r2SCAN+rVV10 run on N DB with two Ga back bonds and one Al back bond near the Si3N4/Al0.25Ga0.75N interfaces on the polar faces, 1.0 Å into the Al0.25Ga0.75N from interface 2, the N face, (000-1), of Al0.25Ga0.75N against Si3N4, total charge 0, reaction: N• + H2 → N-H + H (remark: one path at one site in one model; the bonds that change differ from those named; the released atom ends up bonded, not free; an end point may not be fully relaxed; not checked against measurements) finished: reaction energy from separated reactants to separated products = 0.53 eV
hybrid DFT (HSE06) run on dangling bond on a Ga atom back-bonded to two As and one O, near the interface between Al2O3 and GaAs(001) terminated by Ga, 0.8 Å into the GaAs from interface 1, the upper cation-terminated (001) face of GaAs against Al2O3, total charge 0, reaction: Ga-H + HF → Ga-F + H2 (remark: one path at one site in one model; not checked against measurements) finished: reaction energy from separated reactants to separated products = -1.21 eV
LC-ωPBE run on a Si dangling bond (backed by two Si and one O) near the interface of SiO2 on Si(001), 1.2 Å into the Si from interface 1, total charge 0, reaction: Si• + HCl → Si-Cl + H (remark: one path at one site in one model; the released atom ends up bonded, not free; an end point may not be fully relaxed; not checked against measurements) finished: reaction energy from separated reactants to separated products = 0.14 eV
DFT (r2SCAN) run on a Ga dangling bond (backed by two As and one O) near the interface of Al2O3 on cation-terminated In0.5Ga0.5As(001), 0.5 Å into the In0.5Ga0.5As from interface 2, the lower cation-terminated (001) face of In0.5Ga0.5As against Al2O3, total charge 0, reaction: among the atoms of Ga• + HF, a step that breaks In-As, In-F, Al-O and O-H and forms Ga-F, In-H and Al-F (remark: one path at one site in one model; not checked against measurements) finished: reaction energy from separated reactants to separated products = 0.42 eV